First-principles data

SrEuCdO2Cl2 (Cm) by r²SCAN => site moments (Eu) 6.65 μB
CmBr2Cl6 (P-1, #2) by r2SCAN+rVV10 => site moments (Cm) 6.51 μB
Y11Co4In9 (Cmmm, #65) by r²SCAN => site moments (Co) 1.57 μB
CePu2PN5 (I4/mcm, #140) by r²SCAN => site moments (Ce) 0.90 μB, site moments (Pu) 4.08 μB
K4SrPu3O12 (R-3, #148) by r2SCAN+U => site moments (Pu) 1.93 μB
V6Mn5Ir (Immm, #71) by r²SCAN => site moments (Ir) 0.43 μB
LaMn2B2 (I4/mmm, #139) by r²SCAN => site moments (Mn) 2.25 μB, site moments (B) -0.21 μB
Mn2Co3IrAl2 (P-4m2) by r²SCAN => site moments (Mn) 3.00 μB, site moments (Al) -0.09 μB
MnV3Se6 (R3) by r²SCAN => site moments (Mn) 3.98 μB
Li2ScOsO6 (P21/c, #14) by r²SCAN => site moments (Os) 0.45 μB
CaMn6Ge6 (P6/mmm, #191) by r²SCAN => site moments (Ca) -0.11 μB, site moments (Mn) 2.52 μB
Y2CoF8 (C2/m) by r2SCAN+U => site moments (Co) 2.60 μB